DFT results

We ran optB88-vdW//rev-vdW-DF2 on NH2NH/Rh(211) (methylcyclopentadienyl precoverage 1.7 nm⁻²) (1.78 nm² cell) (remark: the same calculation in rev-vdW-DF2 missed its lab check on clean surfaces; the layer has a lower arrangement that the search missed) and found that its formation energy w.r.t. NH3(g) + H2(g) is 0.50 eV.

When Ir(cod)Cp adsorbed on Ir(111) precovered with 1.2 (Cp) per nm² (1.61 nm² cell, cod: 1,5-cyclooctadiene) is calculated with rev-vdW-DF2 (remark: this method missed its lab check on clean surfaces), the formation energy (against Ir(cod)Cp(g)) is -1.05 eV.

We ran optB88-vdW//rev-vdW-DF2 on cyclo[C(CH2CH3)CH2CH2CHCH]/NiAl(100) adsorption system (Al-terminated surface) (remark: the same calculation in rev-vdW-DF2 missed its lab check) and found that its formation energy w.r.t. CH4(g) + H2(g) is 4.22 eV.

When interstitial O near the interfaces of the HfO2/SiO2/Si(001) structure (2.0 Å into the amorphous SiO2 from interface 2, the first interface of SiO2 with HfO2, bonded to 1 Hf + 1 Si at charge -2, Fermi level at the VBM of Si, against O2 molecules) is calculated with HISS (remark: one site in one model; not checked against measurements), the E_f (q = -2) is -1.69 eV.

We ran r2SCAN+rVV10 on interstitial O near the interface of amorphous HfO2 on monolayer WSe2 (0.1 Å into the monolayer WSe2 from interface 1, bonded to 1 Hf + 1 Se at charge 0, bonded to 3 Hf at charge -2, Fermi level at the VBM of monolayer WSe2, against O2 molecules) (remark: one site in one model; the defect moves or rebonds away from this site; not converged with the cell's size; its depth differs with its charge; not checked against measurements) and found that its E_f (q = -2) is -1.90 eV.

When CF3C(O)CHC(CF2)OH on Al/Cu-terminated η2-CuAl(001) (axis setting b < c < a) is calculated with r2SCAN+rVV10//rev-vdW-DF2 (remark: the same calculation in rev-vdW-DF2 missed its lab check; some starts fell apart, so it may be short-lived), the formation energy referenced to gas-phase H2O, CH4, HF and H2 is 8.17 eV.

We ran HSE06 on interstitial O near the orthorhombic Hf0.5Zr0.5O2(100)/amorphous SiO2 interface (3.0 Å into the orthorhombic Hf0.5Zr0.5O2 from interface 2, bonded to 1 Hf + 2 Zr at charge +1, bonded to 1 Hf + 2 Zr at charge -2, Fermi level at the VBM of orthorhombic Hf0.5Zr0.5O2, against O2 molecules) (remark: one site in one model; the defect moves or rebonds away from this site; its depth differs with its charge; not checked against measurements) and found that its E_f (q = -1) is 4.34 eV and its E_f (q = -2) is 6.11 eV.

When one added water molecule, intact or split into two hydroxyls, in amorphous In-Ga oxide (In:Ga = 2:1) (at a site beside a void where it rests at charge 0 as two hydroxyls, with O bonded to Ga at 2.05 Å, In at 2.15 Å, In at 2.35 Å, and O bonded to Ga at 2.10 Å, In at 2.13 Å, In at 2.23 Å, Fermi level at the conduction band minimum, against water vapour) is calculated with HSE06 (relaxed in HSE06) (remark: a learned potential made the glass; not checked against measurements, and a related check on crystals missed; without dispersion; one site in one model), the E_f (q = 0) is -0.36 eV.